Compound, Space group, Theory, DOS within ~0.4 eV of EF [states/eV per atom]
barium silver oxide (BaAgO2), No. 65, MS-B86bl, 0.160
Sr8RuRh3 intermetallic, No. 221, LDA, 0.730